α-alumina, defect pair of interstitial H and Al-site Mg (Hᵢ–Mg_Al), charge +1, spin 1/2, about C1 symmetry, nucleus: Al with 6 O at 1.85 to 1.95 Å, 1.92 Å from the atom with the most spin by r²SCAN on HSE06 geometries (remark: this charge is never the stable one; the isotropic part lacks core polarization) -> ²⁷Al isotropic hyperfine coupling constant -16.1 MHz, ²⁷Al anisotropic hyperfine constant b (A∥ = a + 2b) 0.83 MHz
wurtzite AlN (P63mc), interstitial O, charge -1, spin 1/2, about Cs symmetry, nucleus: Al with 4 N at 1.77 to 1.91 Å, 1.77 Å from the atom with the most spin by PBEsol on HSE06 geometries (remark: this charge is never the stable one; the isotropic part lacks core polarization) -> ²⁷Al isotropic hyperfine coupling constant -23.2 MHz, ²⁷Al anisotropic hyperfine constant b (A∥ = a + 2b) 1.94 MHz
Si2N2O (Cmc21), Al on Si's site next to a vacancy of O, charge 0, spin 1/2, about C1 symmetry, nucleus: Al with 3 N at 1.79 to 1.80 Å, part of the defect, 3.14 Å from the atom with the most spin by r²SCAN on HSE06 geometries (remark: this charge is never the stable one; the isotropic part lacks core polarization) -> ²⁷Al isotropic hyperfine coupling constant 78.1 MHz, ²⁷Al anisotropic hyperfine constant b (A∥ = a + 2b) 11.9 MHz